Calculated properties

formula & case & functional & remark & ΔE of ligand uptake [eV] \\
\hline
bare Cu2O(111) & reaction CuCl(NH3)* + NH3(g) → CuCl(NH3)2* at a top Cu atom (originally bonded to 1 O), 1.24 nm² cell & r²SCAN+rVV10 & not checked against measurements; a state may be metastable; another spin state is close in energy; its electronic state is in doubt & -0.87 \\
adsorbate-free Sc$_2$O$_3$(111) (bixbyite) & reaction Sc* + H(Me2amd)(g) → Sc(Me2amd)* + H* (on O) (Me2amd = N,N'-dimethylacetamidinate) at a top Sc atom (originally bonded to 5 O), 1.67 nm² cell & r²SCAN+rVV10 & not checked against measurements; a state may be metastable & -1.77 \\
ZrF$_4$ (β polymorph), ($\bar{1}$11) surface & reaction Zr* + F* + SiH4(g) → ZrH* + SiH3F(g) at a top Zr atom (originally bonded to 6 F), 1.80 nm² cell & HSE06-D3(BJ)//r²SCAN+rVV10 & not checked against measurements & 1.12 \\
unpassivated MgO(100) surface & reaction Mg(SCH3)* + CH3SH(g) → Mg(SCH3)2* + H* (on O) at a top Mg atom (originally bonded to 5 O), 1.41 nm² cell & RPBE//r²SCAN+rVV10 & not checked against measurements; a state may be metastable & 0.36 \\
fluorinated ($\bar{1}$11) facet of m-HfO$_2$ carrying 18.3 F per square nanometre & reaction Hf(C2H5)2* + F* + C2H6(g) → Hf(C2H5)3* + HF(g) at a top Hf atom (originally bonded to 6 F; already out on the surface, 6.3 Å from its lattice site), in a rebuilt form of the surface, 1.31 nm² cell & RPBE//r²SCAN+rVV10 & not checked against measurements; the surface has many rebuilt forms, and lower ones may exist; the surface is metastable, as it has a lower form & 2.79 \\
SrF$_2$ (111) surface & reaction Sr(NMe2)* + F* + Ga(NMe2)3(g) → Sr(NMe2)2* + GaF(NMe2)2(g) at a top Sr atom (originally bonded to 7 F), 1.29 nm² cell & RPBE//r²SCAN+rVV10 & not checked against measurements & 1.80 \\
SnF$_4$ (001) surface & reaction Sn(NMe2)3* + F* + HNMe2(g) → Sn(NMe2)4* + HF(g) at a top Sn atom (originally bonded to 6 F), 1.65 nm² cell & r²SCAN+rVV10 & not checked against measurements; a state may be metastable & 0.82 \\
GaN(0001) with 0.75 ML Cl (relative to top-layer Ga) & reaction Ga(OCH3)* + Cl* + CH3OH(g) → Ga(OCH3)2* + HCl(g) at a top Ga atom (originally bonded to 3 N and 2 Cl), 1.05 nm² cell & ωB97M-V//r²SCAN+rVV10 & not checked against measurements; a state may be metastable; the polar slab has an unscreened field & 0.22 \\
ScF3(100) at its fivefold site & reaction Sc* + F* + Hdmae(g) → Sc(dmae)* + HF(g) (dmae = 2-dimethylaminoethoxide) at a top Sc atom (originally bonded to 5 F), 1.62 nm² cell & ωB97M-V//r²SCAN+rVV10 & not checked against measurements; includes a rearrangement of the surface & -0.87 \\
fluorinated α-phase Al$_2$O$_3$(0001) with 10.2 F per square nanometre & reaction Al* + en(g) → Al(en)* (en = ethylenediamine) at a top Al atom (originally bonded to 3 F and 3 O), in a rebuilt form of the surface, 1.37 nm² cell & ωB97M-V//r²SCAN+rVV10 & not checked against measurements; a state may be metastable; the surface has many rebuilt forms, and lower ones may exist & -3.36 \\
bare CoO(100) & reaction CoCl2(NH3)* + NH3(g) → CoCl2(NH3)2* at a top Co atom (originally bonded to 5 O), 1.42 nm² cell & HSE06-D3(BJ)//r²SCAN+rVV10 & not checked against measurements & -0.40 \\
α-AlF3(11-20) & reaction Al* + F* + SiBr4(g) → AlBr* + SiFBr3(g) at a top Al atom (originally bonded to 5 F), 1.39 nm² cell & r²SCAN+rVV10 & not checked against measurements & -0.28 \\
GaF$_3$(01$\bar{1}$2) surface with one added formula unit of GaF$_3$ & reaction Ga(HCOO)* + F* + HCOOH(g) → Ga(HCOO)2* + HF(g) at the added Ga atom (originally bonded to 6 F), 2.01 nm² cell & rev-vdW-DF2//r²SCAN+rVV10 & not checked against measurements; a state may be metastable & -0.55 \\
MgCl$_2$ (10$\bar{1}$4) surface & reaction Mg* + CNCH3(g) → Mg(CNCH3)* at a top Mg atom (originally bonded to 5 Cl), 1.56 nm² cell & HSE06-D3(BJ)//r²SCAN+rVV10 & not checked against measurements & -0.88 \\
MnCl$_2$ (10$\bar{1}$4) surface & reaction Mn* + SMe2(g) → Mn(SMe2)* at a top Mn atom (originally bonded to 5 Cl), 1.58 nm² cell & rev-vdW-DF2//r²SCAN+rVV10 & not checked against measurements & -0.90 \\
fluorinated anatase TiO$_2$(101) with an F coverage of 10.3 nm⁻² & reaction Ti* + F* + SiH4(g) → TiH* + SiH3F(g) at a top Ti atom (originally bonded to 4 O and 2 F), 1.16 nm² cell & HSE06-D3(BJ)//r²SCAN+rVV10 & not checked against measurements; a state may be metastable & 0.61 \\
CuCl (110) surface & reaction Cu* + THF(g) → Cu(THF)* at a top Cu atom (originally bonded to 3 Cl), 1.60 nm² cell & rev-vdW-DF2//r²SCAN+rVV10 & not checked against measurements; the whole slab distorted, so it may not be the real surface & -0.67 \\
Ni(111) with an adatom & reaction Ni* + Htfac(g) → Ni(tfac)* + 0.5 H2(g) (tfac = trifluoroacetylacetonate) at the added Ni atom (originally bonded to 3 Ni), 1.30 nm² cell & RPBE//r²SCAN+rVV10 & not checked against measurements & 0.43 \\
LaCl3(10-10) & reaction La(SCH3)* + Cl* + CH3SH(g) → La(SCH3)2* + HCl(g) at a top La atom (originally bonded to 8 Cl), 1.96 nm² cell & r²SCAN+rVV10 & not checked against measurements & 0.44 \\
CoCl$_2$ (10$\bar{1}$4) surface & reaction Co* + Cl* + H2O(g) → Co(OH)* + HCl(g) at a top Co atom (originally bonded to 5 Cl), 1.49 nm² cell & RPBE//r²SCAN+rVV10 & not checked against measurements & 0.40 \\
CuBr(110) & reaction Cu(CO)* + CO(g) → Cu(CO)2* at a top Cu atom (originally bonded to 3 Br), 1.78 nm² cell & rev-vdW-DF2//r²SCAN+rVV10 & not checked against measurements; a state may be metastable; the whole slab distorted, so it may not be the real surface & -0.72 \\
(100)-oriented δ-ZnCl$_2$ surface & reaction Zn* + Cl* + H2O(g) → Zn(OH)* + HCl(g) at a top Zn atom (originally bonded to 4 Cl), 1.82 nm² cell & HSE06-D3(BJ)//r²SCAN+rVV10 & not checked against measurements & 0.50 \\
α-PdCl2(110) & reaction Pd(N2H4)* + N2H4(g) → Pd(N2H4)2* at a top Pd atom (originally bonded to 4 Cl), 1.55 nm² cell & HSE06-D3(BJ)//r²SCAN+rVV10 & not checked against measurements & -1.85 \\
CoF$_2$ (110) surface & reaction Co(hfac)* + F* + Hhfac(g) → Co(hfac)2* + HF(g) at a top Co atom (originally bonded to 5 F), 1.25 nm² cell & r²SCAN+rVV10 & not checked against measurements & 0.17 \\